Computed values

According to r2SCAN meta-GGA, tetragonal YBi(AsO₄)₂ (I4̄m2) has an electrons per atom (filled shells, As 4s) of 0.5, a band centre from the valence band top (filled shells, As 4s) of -8.77 eV, an electrons per atom (filled shells, As 4p) of 1.2, a band centre from the valence band top (filled shells, As 4p) of -5.15 eV, an electrons per atom (filled shells, O 2p) of 5.0 and a band centre from the valence band top (filled shells, O 2p) of -2.85 eV.

At the r2SCAN meta-GGA level, rhombohedral Tl₆PoO₁₂ (R3̄) shows an electrons per atom (filled shells, O 2p) of 4.9 and a band centre from the Fermi level (filled shells, O 2p) of -2.00 eV.

At the r2SCAN meta-GGA level, hexagonal Sc₃CoAl₃Si₂ (P6̄2m) shows an electrons per atom (filled shells, Si 3p) of 3.2 and a band centre from the Fermi level (filled shells, Si 3p) of -3.32 eV.

According to r2SCAN meta-GGA, open-framework Si (Si24) (Cmcm) has an electrons per atom (filled shells, Si 3p) of 2.8 and a band centre from the valence band top (filled shells, Si 3p) of -3.38 eV.

According to r2SCAN meta-GGA, monoclinic Ta₆Ru₅Rh (C2/m) has an electrons per atom (filled shells, Ta 5d) of 3.8, a band centre from the Fermi level (filled shells, Ta 5d) of -2.94 eV, an electrons per atom (filled shells, Ru 4d) of 7.3, a band centre from the Fermi level (filled shells, Ru 4d) of -2.96 eV, an electrons per atom (filled shells, Rh 4d) of 8.2 and a band centre from the Fermi level (filled shells, Rh 4d) of -3.34 eV.

According to r2SCAN meta-GGA, cubic Nb₃Al₃C (Fd3̄m) has an electrons per atom (filled shells, Nb 4d) of 4.2, a band centre from the Fermi level (filled shells, Nb 4d) of -2.65 eV, an electrons per atom (filled shells, Al 3p) of 2.2, a band centre from the Fermi level (filled shells, Al 3p) of -3.97 eV, an electrons per atom (filled shells, C 2p) of 3.2 and a band centre from the Fermi level (filled shells, C 2p) of -4.01 eV.

At the r2SCAN meta-GGA level, orthorhombic MgCo₆As₂P₂ (Amm2) shows an electrons per atom (filled shells, P 3p) of 3.8 and a band centre from the Fermi level (filled shells, P 3p) of -5.18 eV.

At the r2SCAN meta-GGA level, orthorhombic Ba₂AuGe₃ (Fmmm) shows an electrons per atom (filled shells, Ba 5p) of 6.0, a band centre from the Fermi level (filled shells, Ba 5p) of -13.85 eV, an electrons per atom (filled shells, Au 5d) of 9.7, a band centre from the Fermi level (filled shells, Au 5d) of -4.99 eV, an electrons per atom (filled shells, Ge 4s) of 1.5 and a band centre from the Fermi level (filled shells, Ge 4s) of -8.66 eV.

At the r2SCAN meta-GGA level, tetragonal MnCo₂Zn (P4/mmm) shows an electrons per atom (filled shells, Mn 3d) of 5.8, a band centre from the Fermi level (filled shells, Mn 3d) of -2.11 eV, an electrons per atom (filled shells, Co 3d) of 8.0, a band centre from the Fermi level (filled shells, Co 3d) of -1.72 eV, an electrons per atom (filled shells, Zn 3d) of 9.9 and a band centre from the Fermi level (filled shells, Zn 3d) of -7.17 eV.

According to r2SCAN meta-GGA, trigonal AcSiBO₅ (P3₁21) has an electrons per atom (filled shells, B 2p) of 1.0, a band centre from the valence band top (filled shells, B 2p) of -5.98 eV, an electrons per atom (filled shells, O 2p) of 4.9 and a band centre from the valence band top (filled shells, O 2p) of -2.81 eV.

At the r2SCAN meta-GGA level, orthorhombic CdCrSnS₄ (Imma) shows an electrons per atom (filled shells, Cd 4d) of 10, a band centre from the Fermi level (filled shells, Cd 4d) of -9.70 eV, an electrons per atom (filled shells, Cr 3d) of 4.7, a band centre from the Fermi level (filled shells, Cr 3d) of -3.34 eV, an electrons per atom (filled shells, Sn 5s) of 1.5 and a band centre from the Fermi level (filled shells, Sn 5s) of -7.28 eV.

According to r2SCAN meta-GGA, orthorhombic ErMnGe (Pnma) has an electrons per atom (filled shells, Er 5d) of 2.2, a band centre from the Fermi level (filled shells, Er 5d) of -2.36 eV, an electrons per atom (filled shells, Mn 3d) of 5.5, a band centre from the Fermi level (filled shells, Mn 3d) of -3.12 eV, an electrons per atom (filled shells, Ge 4s) of 1.4 and a band centre from the Fermi level (filled shells, Ge 4s) of -9.07 eV.

According to r2SCAN meta-GGA, RbF3 (P212121) has an electrons per atom (filled shells, Rb 4p) of 6.0, a band centre from the valence band top (filled shells, Rb 4p) of -6.41 eV, an electrons per atom (filled shells, F 2p) of 5.3 and a band centre from the valence band top (filled shells, F 2p) of -1.45 eV.

According to r²SCAN+rVV10, monoclinic CH₃O₃PSn (P2₁/c) has an electrons per atom (filled shells, Sn 5s) of 1.7, a band centre from the valence band top (filled shells, Sn 5s) of -3.15 eV, an electrons per atom (filled shells, Sn 5p) of 1.1, a band centre from the valence band top (filled shells, Sn 5p) of -2.81 eV, an electrons per atom (filled shells, H 1s) of 0.6 and a band centre from the valence band top (filled shells, H 1s) of -4.70 eV.

At the r²SCAN+U level, ErCu3O2(SeO3)2Cl (Pmmn) shows an electrons per atom (filled shells, Cl 3p) of 5.7, a band centre from the valence band top (filled shells, Cl 3p) of -1.09 eV, an electrons per atom (filled shells, O 2p) of 4.9 and a band centre from the valence band top (filled shells, O 2p) of -3.76 eV.

According to r2SCAN meta-GGA, cubic Cs₄(O₂)₆Cl (Im3̄) has an electrons per atom (filled shells, Cs 5p) of 6.0, a band centre from the valence band top (filled shells, Cs 5p) of -8.12 eV, an electrons per atom (filled shells, Cl 3p) of 5.8, a band centre from the valence band top (filled shells, Cl 3p) of -1.73 eV, an electrons per atom (filled shells, O 2p) of 4.0 and a band centre from the valence band top (filled shells, O 2p) of -5.28 eV.

At the r2SCAN meta-GGA level, trigonal KEr(SeO₄)₂ (P3̄) shows an electrons per atom (filled shells, O 2p) of 4.9 and a band centre from the valence band top (filled shells, O 2p) of -1.96 eV.

At the r2SCAN meta-GGA level, monoclinic Ba₃InGa₄ (C2/m) shows an electrons per atom (filled shells, Ba 5p) of 5.9, a band centre from the Fermi level (filled shells, Ba 5p) of -13.93 eV, an electrons per atom (filled shells, In 5s) of 1.7, a band centre from the Fermi level (filled shells, In 5s) of -5.09 eV, an electrons per atom (filled shells, In 5p) of 2.5 and a band centre from the Fermi level (filled shells, In 5p) of -0.96 eV.

According to r2SCAN meta-GGA, La2Ag2Sn (Immm) has an electrons per atom (filled shells, La 5d) of 2.2, a band centre from the Fermi level (filled shells, La 5d) of -1.88 eV, an electrons per atom (filled shells, La 4f) of 0.1, a band centre from the Fermi level (filled shells, La 4f) of -1.65 eV, an electrons per atom (filled shells, Ag 4d) of 9.7 and a band centre from the Fermi level (filled shells, Ag 4d) of -5.39 eV.

At the r²SCAN+rVV10 level, rhombohedral MnGeSe₃ (R3̄) shows an electrons per atom (filled shells, Mn 3d) of 5.3, a band centre from the Fermi level (filled shells, Mn 3d) of -3.46 eV, an electrons per atom (filled shells, Ge 4s) of 1.3, a band centre from the Fermi level (filled shells, Ge 4s) of -9.77 eV, an electrons per atom (filled shells, Ge 4p) of 2.4 and an electrons per atom (filled shells, Se 4p) of 4.5.

At the r2SCAN meta-GGA level, RbSiH5 (Ima2) shows an electrons per atom (filled shells, Rb 4p) of 6.0, a band centre from the valence band top (filled shells, Rb 4p) of -10.56 eV, an electrons per atom (filled shells, Si 3p) of 2.6, a band centre from the valence band top (filled shells, Si 3p) of -3.87 eV, an electrons per atom (filled shells, H 1s) of 1.2 and a band centre from the valence band top (filled shells, H 1s) of -3.18 eV.

At the r2SCAN meta-GGA level, rhombohedral AgZnF₃ (R3̄c) shows an electrons per atom (filled shells, Ag 4d) of 10, a band centre from the valence band top (filled shells, Ag 4d) of -0.39 eV, an electrons per atom (filled shells, Zn 3d) of 10, a band centre from the valence band top (filled shells, Zn 3d) of -3.75 eV, an electrons per atom (filled shells, F 2p) of 5.8 and a band centre from the valence band top (filled shells, F 2p) of -3.60 eV.

At the r2SCAN meta-GGA level, monoclinic Pd₂AgGa₆ (C2/m) shows an electrons per atom (filled shells, Ga 4p) of 2.0 and a band centre from the Fermi level (filled shells, Ga 4p) of -3.93 eV.

At the r2SCAN meta-GGA level, orthorhombic Pd₂PtAg₅ (Immm) shows an electrons per atom (filled shells, Pd 4d) of 9.5, a band centre from the Fermi level (filled shells, Pd 4d) of -2.18 eV, an electrons per atom (filled shells, Pt 5d) of 9.2, a band centre from the Fermi level (filled shells, Pt 5d) of -2.31 eV, an electrons per atom (filled shells, Ag 4d) of 9.9 and a band centre from the Fermi level (filled shells, Ag 4d) of -4.55 eV.